Computed values

* the reaction Ir(hfac)(CO)2* + H* → Ir(CO)2* + Hhfac* on Ir(100), Hhfac: hexafluoroacetylacetone (enol), hfac: hexafluoroacetylacetonate: harmonic transition-state theory on RPBE//rev-vdW-DF2 (remark: the saddle is only one stage's, and another may be higher; the barrier may be too low, as DFT didn't follow the whole path; DFT didn't follow the whole path) log10 of the forward rate constant in site⁻¹ s⁻¹ at 200 °C and unit coverages 2.9, log10 of the forward rate constant in site⁻¹ s⁻¹ at 300 °C and unit coverages 4.8, log10 of the forward rate constant in site⁻¹ s⁻¹ at 400 °C and unit coverages 6.1, log10 of the reverse rate coefficient in s⁻¹ per surface site at 300 °C, for unit coverages of the reacting species 0.0
* dissociation of adsorbed CH3CHCHC into CH2CHCHC* and H* on Al-terminated Ni2Al3(10-11): harmonic transition-state theory on rev-vdW-DF2 (remark: this method missed its lab check on barriers) log10 k_fwd (s⁻¹) at 200 °C 2.3, log10 k_fwd (s⁻¹) at 300 °C 4.0, log10 k_fwd (s⁻¹) at 400 °C 5.2, log10 of the reverse rate coefficient in s⁻¹ per surface site at 300 °C, for unit coverages of the reacting species 0.8
* reaction AlF* → Al* + F* on Al-terminated D023-ZrAl3(110): harmonic transition-state theory on RPBE//rev-vdW-DF2 log10 k_fwd (s⁻¹) at 200 °C 8.8, log10 k_fwd (s⁻¹) at 300 °C 9.4, log10 k_fwd (s⁻¹) at 400 °C 9.9, log10 of the reverse rate coefficient in s⁻¹ per surface site at 300 °C, for unit coverages of the reacting species 8.5, base-10 logarithm of the reactive sticking coefficient at 300 °C 0.0
* reaction SiH3Cl* → SiH2Cl* + H* on Si-terminated CoSi2(111) precovered with 1.3 iPr-amd per nm², 1.49 nm² cell, iPr-amd: N,N'-diisopropylacetamidinate: harmonic transition-state theory on r2SCAN+rVV10//rev-vdW-DF2 (remark: the same calculation in rev-vdW-DF2 missed its lab check on clean surfaces' barriers; DFT didn't follow the whole path) log10 k_fwd (s⁻¹) at 200 °C 8.7, log10 k_fwd (s⁻¹) at 300 °C 9.2, log10 k_fwd (s⁻¹) at 400 °C 9.6, log10 of the reverse rate coefficient in s⁻¹ per surface site at 300 °C, for unit coverages of the reacting species -1.5
* AlH3* + CuI* -> AlH3I* + Cu* on Al/Cu-terminated θ CuAl2 (101): harmonic transition-state theory on rev-vdW-DF2 (remark: this method missed its lab check on barriers; further bonds break past the saddle) log10 of the forward rate constant in site⁻¹ s⁻¹ at 200 °C and unit coverages 9.3, log10 of the forward rate constant in site⁻¹ s⁻¹ at 300 °C and unit coverages 9.9, log10 of the forward rate constant in site⁻¹ s⁻¹ at 400 °C and unit coverages 10.2, log10 of the reverse rate coefficient in s⁻¹ per surface site at 300 °C, for unit coverages of the reacting species 11.5
* scission of Me-amd* into CH3NC(CH3)NCH2* and H* on the Co(0001) slab, Me-amd: N,N'-dimethylacetamidinate: harmonic transition-state theory on optB88-vdW//rev-vdW-DF2 (remark: the same calculation in rev-vdW-DF2 missed its lab check on barriers) log10 k_fwd (s⁻¹) at 200 °C 6.9, log10 k_fwd (s⁻¹) at 300 °C 8.0, log10 k_fwd (s⁻¹) at 400 °C 8.8, log10 of the reverse rate coefficient in s⁻¹ per surface site at 300 °C, for unit coverages of the reacting species 6.7
* the reaction Al(CH3CH(CH2)CH3)3* → Al(CH3CH(CH2)CH3)2* + CH3CH(CH2)CH3* on Al/Sc-terminated Al3Sc(111) precovered with 6.9 Cl per nm², 2.03 nm² cell: harmonic transition-state theory on optB88-vdW//rev-vdW-DF2 (remark: the same calculation in rev-vdW-DF2 missed its lab check on clean surfaces' barriers; the layer rearranges into a higher form than its reference, and a lower one may exist; may be too fast, as any rise to the separated fragments isn't counted) log10 k_fwd (s⁻¹) at 200 °C 3.7, log10 k_fwd (s⁻¹) at 300 °C 5.3, log10 k_fwd (s⁻¹) at 400 °C 6.4
* formation of Co(PF3)4* and H* from CoH(PF3)4* on the Co/Si-terminated CoSi(100) slab with P preadsorbed at an areal density of 5.1 nm⁻², slab area 1.56 × 10⁻¹⁴ cm² per cell: harmonic transition-state theory on RPBE//rev-vdW-DF2 (remark: the reactant is unbound in this method, so this means little) log10 k_fwd (s⁻¹) at 200 °C -3.8, log10 k_fwd (s⁻¹) at 300 °C -0.9, log10 k_fwd (s⁻¹) at 400 °C 1.1
* CH3CH2OH* → CH3CH2O* + H* on Ru(0001) already carrying 2.9 × 10¹⁴ CH2CHCH2/cm², slab area 1.02 × 10⁻¹⁴ cm² per cell: harmonic transition-state theory on optB88-vdW//rev-vdW-DF2 (remark: the same calculation in rev-vdW-DF2 missed its lab check on clean surfaces' barriers) log10 k_fwd (s⁻¹) at 200 °C 9.8, log10 k_fwd (s⁻¹) at 300 °C 10.2, log10 k_fwd (s⁻¹) at 400 °C 10.5, log10 of the reverse rate coefficient in s⁻¹ per surface site at 300 °C, for unit coverages of the reacting species 3.9
* H abstraction from adsorbed BH2OC(CF3)(CHC(CF3)(O)), giving BHOC(CF3)(CHC(CF3)(O))* + H*, on Rh(211): harmonic transition-state theory on RPBE//rev-vdW-DF2 (remark: a lower, chelated state may have been missed) log10 k_fwd (s⁻¹) at 200 °C 13.0, log10 k_fwd (s⁻¹) at 300 °C 13.1, log10 k_fwd (s⁻¹) at 400 °C 13.1
* elementary step Al(C2H5)3(ads) + CuCl(ads) → Al(C2H5)3Cl(ads) + Cu(ads) on η2-CuAl(001) (Al/Cu termination, axes b < c < a): harmonic transition-state theory on r2SCAN+rVV10//rev-vdW-DF2 (remark: the same calculation in rev-vdW-DF2 missed its lab check on barriers; only an estimate, as no saddle converged) log10 of the forward rate constant in site⁻¹ s⁻¹ at 200 °C and unit coverages 0.6, log10 of the forward rate constant in site⁻¹ s⁻¹ at 300 °C and unit coverages 2.7, log10 of the forward rate constant in site⁻¹ s⁻¹ at 400 °C and unit coverages 4.1, log10 of the reverse rate coefficient in s⁻¹ per surface site at 300 °C, for unit coverages of the reacting species 8.2
* elementary step HCOOH* → HCO* + OH* over Mo(321) in the presence of 1.2 preadsorbed C6H6 species per nm², slab area 1.67 × 10⁻¹⁴ cm² per cell: harmonic transition-state theory on RPBE//rev-vdW-DF2 log10 k_fwd (s⁻¹) at 200 °C 8.0, log10 k_fwd (s⁻¹) at 300 °C 8.9, log10 k_fwd (s⁻¹) at 400 °C 9.5, log10 of the reverse rate coefficient in s⁻¹ per surface site at 300 °C, for unit coverages of the reacting species -4.6
* reaction Rh(Cp)* → Rh(cyclo[CCHCHCHCH])* + H* on Si-terminated MnP-type RhSi(011) (axes b < a < c) precovered with 15.2 Si per nm², slab area 1.58 × 10⁻¹⁴ cm² per cell: harmonic transition-state theory on r2SCAN+rVV10//rev-vdW-DF2 (remark: the same calculation in rev-vdW-DF2 missed its lab check on clean surfaces' barriers; the surface itself rearranges) log10 k_fwd (s⁻¹) at 200 °C 0.2, log10 k_fwd (s⁻¹) at 300 °C 2.3, log10 k_fwd (s⁻¹) at 400 °C 3.8
* AlH(CH3)2(ads) → Al(CH3)2(ads) + H(ads) on Al-terminated RuAl(100), PF3-precovered at 1.9 nm⁻², slab area 1.07 × 10⁻¹⁴ cm² per cell: harmonic transition-state theory on RPBE//rev-vdW-DF2 (remark: it may split as it lands) log10 k_fwd (s⁻¹) at 200 °C 4.9, log10 k_fwd (s⁻¹) at 300 °C 6.4, log10 k_fwd (s⁻¹) at 400 °C 7.5
* the reaction WOCl4* → WOCl3* + Cl* on Si-terminated tetragonal WSi2(112) precovered with 14.5 Si per nm², 1.24 nm² cell: harmonic transition-state theory on optB88-vdW//rev-vdW-DF2 (remark: the same calculation in rev-vdW-DF2 missed its lab check on clean surfaces' barriers; the surface itself rearranges; the layer rearranges into a lower form than its reference; the search may have missed a lower arrangement of the layer; the barrier may be too low, as DFT didn't follow the whole path) log10 k_fwd (s⁻¹) at 200 °C 12.1, log10 k_fwd (s⁻¹) at 300 °C 12.2, log10 k_fwd (s⁻¹) at 400 °C 12.2, log10 of the reverse rate coefficient in s⁻¹ per surface site at 300 °C, for unit coverages of the reacting species -0.7, base-10 logarithm of the reactive sticking coefficient at 300 °C 0.0
* HfSi(210) surface reaction CO2* → CO* + O* (Si-terminated slab, cell edges b < c < a): harmonic transition-state theory on r2SCAN+rVV10//rev-vdW-DF2 (remark: the same calculation in rev-vdW-DF2 missed its lab check on barriers) log10 k_fwd (s⁻¹) at 200 °C 2.4, log10 k_fwd (s⁻¹) at 300 °C 4.4, log10 k_fwd (s⁻¹) at 400 °C 5.8, log10 of the reverse rate coefficient in s⁻¹ per surface site at 300 °C, for unit coverages of the reacting species -5.5, base-10 logarithm of the reactive sticking coefficient at 300 °C 0.0